Calculated properties

Task: estimate the r2SCAN+rVV10, from the Fermi surface result for ordered Hf0.75Zr2.25O [R32].
Answer: directionally averaged Drude plasma energy 1.67 eV

Task: estimate the PBEsol, of the electrons alone, at long wavelengths result for Rb2Na3(CN2)2(N3) [Fmmm].
Answer: refraction index 1.699 and linear birefringence 0.092

Task: estimate the r2SCAN+rVV10 result for AgSb2Se3Br [C2/m].
Answer: theoretical direct gap E_g^dir 0.86 eV

Q: What does HSE06 with spin-orbit coupling where it matters, averaged at 300 K give for Ba4ZnSn2WO12 [P4/mmm] (carriers: holes)?
A: The HSE06 mean hole effective mass m_h* is 0.69 mₑ.

Task: estimate the DFT (r2SCAN) result for Rh2Se3 [R-3c].
Answer: crystallographic density D_x 7.74 g/cm^3, energy above the convex hull of competing phases 6 meV/atom, E_coh per atom 4.20 eV per atom and electronic DOS g(E_F) 0.05 per eV per atom

Q: What does DFT (r2SCAN) give for KNaH2 [R-3m]?
A: The V/N is 18.0 Å³ per atom.

Task: estimate the DFT (PBEsol) result for YPt3H [P63/mmc].
Answer: net magnetization 0.00 Bohr magnetons per atom

Task: estimate the hybrid DFT (HSE06) result for ZrBrCl [R3m].
Answer: theoretical band gap 1.28 eV

Q: What does r2SCAN+rVV10 give for ZrO(C4O4) [P1]?
A: The V/N is 12.8 Å³ per atom.

Q: What does DFT (r2SCAN) give for ScPtAl [Pnma]?
A: The charge-current spin polarization P_j (majority spin positive) is 0.0 %, the minimum plasma energy ħω_p over all directions is 2.84 eV, the highest Drude plasma frequency along any direction is 4.21 eV, the bulk resistivity times mean free path, ρ_0λ is 17.8 10⁻¹⁶ Ω m², the (ρλ)_min (best transport axis) is 14.9 10⁻¹⁶ Ω m² and the ρλ figure of merit along the least favorable axis is 29.3 10⁻¹⁶ Ω m².

Task: estimate the an optimally tuned hybrid (PBE-based) result for Hg2WO4 [C2/c].
Answer: tuned short-range Fock exchange fraction α 37.3 % and second central moment of the Wannier function used in the tuning procedure 2.80 Å²

Task: estimate the PBEsol, from the optical spectrum result for Sr2CdZn3 [P-6m2] (wavelength: 555, thickness: 10).
Answer: ħω_p (Drude) 5.56 eV

Task: estimate the DFT (PBEsol) result for PaN2 [Fm-3m].
Answer: enthalpy of formation -1.36 eV per atom

Task: estimate the DFT (r2SCAN) result for Sc4CS3 [R-3m].
Answer: V/N 16.5 Å³ per atom

Q: What does hybrid DFT (HSE06) give for Cs3(CO3)F [R-3c]?
A: The theoretical band gap is 5.15 eV.

Task: estimate the r2SCAN+rVV10, harmonic result for ThCr2Si2-type ScCo2Si2 (element: Sc).
Answer: RMS displacement of Sc along one axis at 298 K (r2SCAN) 0.074 Å